Computed values

bare amorphous InGaZnO4, surface Ga atom (bonded to 3 O, and to N of the adsorbate; 1.8 Å below the adsorbate-free surface's top heavy atom; one of 2 alike) beside the adsorbed product of the step Ta(NMe2)5 → Ta(NMe2)4* + NMe2*, coverage 0.86 per nm² by r2SCAN on r2SCAN+rVV10 geometries (remark: one small patch, and a learned potential made the glass; the product may have lower forms) -> ground-state Bader charge of Ga 1.83 e, q_Bader(Ga) with the core hole (hole charge included) 2.18 e, highest minus lowest initial-state Ga 2p3/2 core-level shift (CLS) among like atoms 0.29 eV
zincblende GaAs (F-43m), oxygen–silicon defect pair (O_As–Si_Ga), charge state +2 by r²SCAN -> Ga Bader charge (mean of 2 atoms, 4.1 Å from defect centre) 0.67 e, Bader effective charge of an individual As atom at a distance of 4.3 Å from the defect center -0.65 e, As Bader charge (mean of 2 atoms, 4.6 Å from defect centre) -0.65 e, Bader effective charge of an individual As atom at a distance of 4.9 Å from the defect center -0.66 e
wurtzite GaN (P6₃mc), phosphorus–vacancy defect pair (P_N–Vac_N), charge state +3 by r²SCAN -> Bader effective charge of an individual Ga atom at a distance of 3.8 Å from the defect center 1.51 e, Bader effective charge of an individual N atom at a distance of 4.0 Å from the defect center -1.60 e, N Bader charge (mean of 2 atoms, 4.2 Å from defect centre) -1.58 e, N Bader charge (mean of 2 atoms, 4.5 Å from defect centre) -1.59 e
Al₃Sc (Pm-3m), gallium-on-aluminum substitution by r²SCAN -> partial charge on gallium from Bader analysis -1.06 e, atomic magnetic moment of gallium 0.0 μB, V_rel -0.8 Å³, d_min(Ga-Sc) 2.87 angstrom, d_min(Ga-Al) 2.90 angstrom
monoclinic Ga₂O₃, carbon–hydrogen defect pair (C_O–Hᵢ), defect charge -1, O site with CN = 3, host d(O–Ga) = 1.84–1.94 Å by r²SCAN -> Bader effective charge of an individual Ga atom at a distance of 2.1 Å from the defect center 1.66 e, Ga Bader charge (mean of 2 atoms, 2.2 Å from defect centre) 1.80 e, O Bader charge (mean of 2 atoms, 2.6 Å from defect centre) -1.30 e, O Bader charge (mean of 2 atoms, 2.7 Å from defect centre) -1.31 e, Ga Bader charge (mean of 2 atoms, 2.8 Å from defect centre) 1.90 e, Bader effective charge of an individual O atom at a distance of 3.0 Å from the defect center -1.31 e
Os (P6₃/mmc), substitutional Ga solute on the Os site at the (0001) deformation fault (I2) by r²SCAN -> QTAIM charge of Ga in the site adjacent to the fault plane 0.60 e, nearest-neighbor distance of Ga on the site nearest the fault plane 2.746 angstrom, gallium Bader net charge away from the fault (bulk-like site) 0.65 e, d_NN(Ga) far from the fault 2.702 angstrom, relaxation volume at a bulk-like site far from the fault plane 0.6 Å³
bare Si(100), with buckled dimers (p(2×2)), Ga atom (bonded to Si of the surface) of reacted GaCl3 (split into Ga (on Si) and 3 × Cl (on Si)), coverage 0.85 per nm² by r2SCAN on r2SCAN+rVV10 geometries (remark: other products may be lower) -> ground-state Bader charge of Ga 0.51 e, q_Bader(Ga) with the core hole (hole charge included) 0.77 e, adsorbate Bader electron gain in the core-hole state (overstates charge transfer) 0.62
rutile SnO₂, gallium–niobium defect pair (Ga_Sn–Nb_Sn), charge 0, atom: Ga with 6 O at 1.96 to 2.18 Å, part of the defect by r²SCAN -> ground-state Bader charge of Ga 2.01 e
CuAu-I ordered InGaAs₂, hydrogen–hydrogen defect pair (Hᵢ–Hᵢ), In and Ga in alternate (001) planes (the real alloy is mostly random), charge 0, atom: Ga with 4 As at 2.46 to 2.48 Å, 5.1 Å from the defect by r²SCAN -> ground-state Bader charge of Ga 0.68 e, Ga Bader charge variation ΔQ with respect to the perfect lattice 0.00 e
TiAl₃ (I4/mmm), gallium-on-aluminum substitution, most favorable crystallographically distinct site by r²SCAN -> partial charge on gallium from Bader analysis -0.88 e, atomic magnetic moment of gallium 0.0 μB, V_rel -0.2 Å³, d_min(Ga-Ti) 2.68 angstrom, d_min(Ga-Al) 2.88 angstrom
single Ga atom on suspended single-layer 1H-MoSe₂ with one V_Se in the top face, deposited from above, final relaxed position by r2SCAN+rVV10 -> Bader partial charge of gallium 0.23 e, local magnetic moment on the Ga atom from Hirshfeld partitioning 0.77 μB, net spin moment 3 μB, shortest Ga–Mo interatomic distance 2.74 angstrom